| crystal | space group | system | theory | result |
|---|---|---|---|---|
| Zr4PtZn | C2/m | - | SevenNet-0 (machine-learned potential) | formation enthalpy -0.45 eV atom⁻¹ |
| Sr2TiFeO6 | P4/mmm, No. 123 | lattice parameters set to Sr2RuFeO6 values | HSEsol | net spin moment 0.40 μ_B/atom |
| Ga8Te2Se5S | P3m1, No. 156 | uniaxial strain ε = -1% along [11-20] | PBE+D3(BJ) | avg. transverse strain ε_T 0.225 % |
| AsSbSTe2 | - | two-dimensional (2D) nanosheet, biaxially strained in plane by +0.8% | HSE06+D3(BJ) | calculated smallest valence-to-conduction band gap at the same k-point 1.481 eV |